First-principles data

compound  symmetry  system  theory  remark  result
gas-phase dissociative electron attachment e⁻ + PCl2(hmds) → PCl2 + hmds⁻  -  hmds: bis(trimethylsilyl)amido  PBE0-D3(BJ)//ωB97X-D3(BJ)  not checked against measurements  thermodynamic energy threshold E_thr at 0 K 1.11 eV
oxygen vacancy with an added hydrogen atom near the interface of Al2O3 deposited on Al0.25Ga0.75N(0001)  -  Al2O3/Al0.25Ga0.75N interface #1 (Ga-polar, (0001)), 0.8 Å on the amorphous Al2O3 side  r2SCAN meta-GGA  one site in one model; not checked against measurements  energy gained by binding H, relative to interstitial H 4.8 Å into a-Al2O3, for E_F at the Al0.25Ga0.75N conduction-band edge 0.40 eV
gaseous Ta(O)Me2  -  name: dimethyloxotantalum  binary-encounter-Bethe (BEB) theory on G0W0 levels//ωB97X-D3(BJ)  not checked against measurements  total electron impact ionisation cross-section at 8 eV 0.0303 Å²; total electron impact ionisation cross-section at 10 eV 0.293 Å²; total electron impact ionisation cross-section at 12 eV 0.852 Å²; total electron impact ionisation cross-section at 15 eV 2.52 Å²; total electron impact ionisation cross-section at 20 eV 5.70 Å²; total electron impact ionisation cross-section at 30 eV 9.80 Å²
rock salt-type GaN:Be,Hf (4.17% Be, 4.17% Hf, relative to all cations)  -  fully relaxed Ga44Be2Hf2N48 supercell, one special quasi-random structure  DFT (PBEsol)  not checked against measurements  a-axis lattice constant 4.239 Å
HfZrO4  Pc  Mn on Hf's site, polar orthorhombic phase, Hf and Zr in alternate (001) planes, charge -2, spin 5/2, about C1 symmetry, nucleus: O with 2 Zr at 1.97 to 2.07 Å and 1 Mn at 2.21 Å, 2.21 Å from the atom with the most spin, mean of 2 alike  r2SCAN on HSE06 geometries  the sign means little, as η is near 1  electric quadrupole interaction constant eQV_zz/h of O-17 1.10 MHz
NF3 on a free-standing WSe2 monolayer  -  molecular adsorbate, areal density 0.66 nm⁻²  r2SCAN+rVV10  not checked against measurements  ΔE_ads (negative means binding) -0.18 eV
Ge3N4  P63/m  β-Si3N4-type structure, in shear on (0001) along [-12-10], other stresses relaxed  RPBE  -  true stress in shear at 1.4% strain 0.94 GPa; true stress in shear at 3.5% strain 2.31 GPa; true stress in shear at 7% strain 4.57 GPa; true stress in shear at 10.5% strain 6.73 GPa; true stress in shear at 14% strain 8.79 GPa; true stress in shear at 17.5% strain 10.8 GPa
mono-F-terminated Si(111), one F per top-layer Si  -  etch step (*Si)SiF3 + Cl(g) → *Si• + SiClF3(g) (Cl• breaking the last Si-Si back bond; once the site has reacted with 2 F2), A = 1.15 nm² per surface cell  RPBE//r2SCAN+rVV10  r2SCAN+rVV10 missed its lab check on barriers; an adsorbed atom starts beneath the surface; its electronic state is in doubt; semilocal DFT tends to lower or remove radicals' barriers  reverse barrier height referenced to the adsorbed products 3.43 eV; effective barrier including desorption, defined as the largest rise from any state to a later state 0.20 eV
amorphous Ga-Zn oxide (Ga:Zn = 5:1)  -  O atom (bonded to 2 Ga and 1 Zn; 3.46 Å from the defect) at interstitial H (charge -1; as H on metal; nearest metals Ga at 1.6 Å, Ga at 1.7 Å, Ga at 2.8 Å, Ga at 3.0 Å and Ga at 3.1 Å)  HSE06 on r2SCAN geometries  such values missed their lab check; a learned potential made the glass; usually not the lowest form at this charge  NQCC C_Q for ¹⁷O 5.98 MHz
an extra Ir atom in organosilicate glass (SiCOH) with CH2 as a quarter of its bridges  -  charge +2, mean over cells' lowest sites  r2SCAN meta-GGA  the glass is a bond-switching model; an electronic state is unsure  electrons lost by Ir according to Bader charge analysis 0.31 e; total magnetization 1 μ_B
hydroxylated α-phase Al2O3(0001) at 15.3 bridging OH per nm²  -  reaction O-H* + LaCp3 → O-La(C5H5)2* + CpH (first ligand exchange), lateral cell size 1.37 nm²  r2SCAN+rVV10  -  energy of the slab's highest occupied state with respect to vacuum after reaction and desorption of any gaseous byproduct -5.10 eV; lowest unoccupied eigenvalue of the final-state slab (E_vac = 0, any gas-phase product removed) -1.70 eV; μ_after − μ_before for the surface in this step (per cell, outward component, without any gaseous product) -0.89 e Å
reactant complex of the gas-phase ligand exchange Sb(N(CH3)2)3 + Zn(C2H5)2 → Sb(N(CH3)2)2(C2H5) + Zn(N(CH3)2)(C2H5)  -  total electron spin 0  PBE0-D3(BJ)//ωB97X-D3(BJ)  not checked against measurements  298 K enthalpy referenced to the isolated reactants -48.2 kJ/mol
hexagonal zirconium  P63/mmc, No. 194  interstitial boron diffusion, slowest direction, parallel to [001]  r2SCAN + harmonic transition-state theory  this method missed its lab check on diffusivities  log10 diffusivity (m²/s, T = 100 °C) -28.0; log10 diffusivity (m²/s, T = 400 °C) -18.1; log10 diffusivity (m²/s, T = 800 °C) -13.5; effective activation energy of diffusivity, −k_B d(ln D)/d(1/T), at 400 °C 1.64 eV; log₁₀ of the diffusivity prefactor in m²/s at 400 °C -5.8
γ-InSe (R3m) doped with Br on 3.12% of the Se sites (5.3×10²⁰ cm⁻³)  -  layered bulk, periodic neutral impurities, site with 3 In neighbors in the layer's upper half (z), cell held at the host r2SCAN+rVV10 lattice, point group 3m at the dopant, SOC neglected  TASK on r2SCAN+rVV10 geometries  not checked against measurements; another form is close in energy, and other methods may prefer it  shift of the valence band maximum on doping, referenced to the host atomic cores -0.056 eV; unfolded spectral weight of the valence band maximum 98 %; Br-projected weight of the valence-band edge 0.6 %; E_C(doped) − E_C(undoped) with the host cores aligned -0.086 eV; conduction-band-edge spectral weight after doping 98 %; proportion of the CBM wavefunction residing on Br 1.4 %
gaseous Ca(O2CH)2  -  name: bis(formato)calcium  G0W0@ωB97X-D3(BJ)//ωB97X-D3(BJ)  -  electron binding energy of occupied level 1, numbered downward from the highest with degenerate levels taken together 11.5 eV
hexagonal La2O3  P-3m1  Sc on La's site, charge +1, spin 1/2, about Cs symmetry, nucleus: O with 5 La at 2.74 to 2.80 Å and 6 O at 3.00 to 3.13 Å, with the most spin  HSE06 hybrid DFT  -  local p-channel spin population (PAW-sphere projection) 0.678 electrons